Simulation summary

HSE predicts that a fluorine-on-selenium substitution in tetragonal Cu₂MoSe₄ [P4̄2m, no. 111] (remark: further charges may be stable) has a transition level above valence band (+1/0) of 0.55 eV and a transition level below conduction band (+1/0) of 0.80 eV.
r2SCAN with HSE06 band edges gives a lithium-on-magnesium substitution in rutile MgF₂ (Δμ at the growth limit of lowest defect ΔH_f) (remark: further charges may be stable) a formation energy with Fermi level in mid gap of -0.89 eV.
r2SCAN with HSE06 band edges gives a phosphorus monovacancy in chalcopyrite ZnGeP₂ (Δμ at the growth limit of lowest defect ΔH_f) (remark: further charges may be stable) a formation energy with Fermi level in mid gap of 1.77 eV.
r2SCAN+rVV10 predicts that the orthorhombic BaIn₂Te₂S₂ (010) surface [Cccm, no. 66] (half a layer of Ba termination above S, from the bulk band edges) has an ionization energy of 4.08 eV.
r2SCAN with HSE06 band edges predicts that an oxygen monovacancy in monoclinic SrMoO₄ [P2₁/c, no. 14] (4e site (0.12, 0.65, 0.61)) has a transition level above valence band (+2/+1) of 3.95 eV, a transition level below conduction band (+2/+1) of 1.79 eV, a transition level above valence band (+1/0) of 4.09 eV, a transition level below conduction band (+1/0) of 1.65 eV, a transition level above valence band (0/-1) of 5.27 eV and a transition level below conduction band (0/-1) of 0.48 eV.
r²SCAN gives an electron trapped by its own lattice distortion in monoclinic Li₂Ti₆O₁₃ [C2/m, no. 12] a trapping energy of 0.43 eV, a level below conduction band of 0.92 eV and a distortion energy of 0.49 eV.
HSE gives the rhombohedral Sr₆Rh₅O₁₅ (101̄1) surface [R32, no. 155] (half a layer of O termination above Sr, from the bulk band edges) an ionization energy of 4.66 eV.
r²SCAN predicts that the orthorhombic ZnAlON (120) surface [Pca2₁, no. 29] (Zn₀.₅O₀.₅ (out of ZnAlON) termination above Zn₀.₅AlO₀.₅N (out of ZnAlON) and ZnAlON) has a surface energy of 1.85 J/m².
PBE0 predicts that a pair made of a magnesium-on-silicon substitution and a magnesium-on-silicon substitution in α-quartz SiO₂ [P3₂21, no. 154] (remark: Mg_Si–Mg_Si(-3) may not be converged; Mg_Si–Mg_Si(-4) may not be converged; Mg_Si–Mg_Si can rearrange into a lower defect) has a transition level above valence band (-3/-4) of 5.59 eV.
r2SCAN with HSE06 band edges gives an arsenic monovacancy in WZ AlAs (Δμ at the growth limit of lowest defect ΔH_f) (remark: further charges may be stable) a formation energy with Fermi level at valence band top (charge -3) of 8.64 eV.
r2SCAN+rVV10 with HSE06 band edges gives antisite indium on the silver sublattice in tetragonal AgIn₃P₂Se₂ [P4̄m2, no. 115] (remark: further charges may be stable) a transition level above valence band (+2/+1) of 0.90 eV, a transition level below conduction band (+2/+1) of 0.04 eV, a transition level above valence band (+1/0) of 0.93 eV and a transition level below conduction band (+1/0) of 0.01 eV.
HSE predicts that a sulfur monovacancy in olivine-type Mg₂SnS₄ (Wyckoff position 8d at (0.17, 0.5, 0.24)) (remark: further charges may be stable) has a transition level above valence band (+2/0) of 1.13 eV and a transition level below conduction band (+2/0) of 2.11 eV.